Calculated properties

Zn at the Rh(111)/α-Al2O3(0001) coincidence interface with Al-terminated α-Al2O3, lowest-energy site, one solute atom per 0.75 nm², 3:1 surface unit cell match, twist angle 30°, Al2O3 strain -2.2% and -2.2%; DFT-r2SCAN (remark: an idealized interface, with no sites tried inside the Al2O3; the host has moments that may be an artifact); smallest Zn-Rh spacing around the Zn solute 2.65 angstrom; Q_Bader(Zn solute) 0.55 e; Zn solute Voronoi volume 13.5 Å^3